Computed values

HSE06 run on FeB-type titanium monosilicide, -0.8% biaxial strain in the (100) plane finished: N(E) within ~0.2 eV of E_F = 0.179 states/eV per atom, total energy per atom referenced to zero strain = 1.826 meV atom⁻¹, average in-plane stress (σ_xx + σ_yy)/2 (tensile > 0) = -2.610 GPa
r2SCAN+SOC run on AsBiPSbTi4 [P2/m] finished: N(E) within ~0.2 eV of E_F = 0.648 states/eV per atom
r²SCAN run on AsCNbTi [P63mc] finished: N(E) within ~0.2 eV of E_F = 0.225 states/eV per atom
r2SCAN+D3(BJ) run on In4S3SeTe2 [R3m], on the lattice of Sb4S3SeTe2 finished: N(E) within ~0.2 eV of E_F = 0.137 states/eV per atom
r2SCAN+SOC run on PbSb4SnZn2 [I-4], at 6 GPa finished: N(E) within ~0.2 eV of E_F = 0.049 states/eV per atom
MS1 run on Au3Cu [Pm-3m] (remark: doubtful: the k-mesh, or the interpolation on it, may be too coarse) finished: N(E) within ~0.2 eV of E_F = 0.303 states/eV per atom, average electron speed at the Fermi level = 8.070 10⁵ m/s
HSE03 run on AgSn2Te3 [Immm], +3% uniaxial strain along [010] finished: N(E) within ~0.2 eV of E_F = 0.373 states/eV per atom, total energy per atom referenced to zero strain = 6.169 meV atom⁻¹, uniaxial stress (tension positive) = 2.214 GPa
LDA run on ScIrCoAl [F-43m] finished: N(E) within ~0.2 eV of E_F = 0.161 states/eV per atom, average electron speed at the Fermi level = 3.594 10⁵ m/s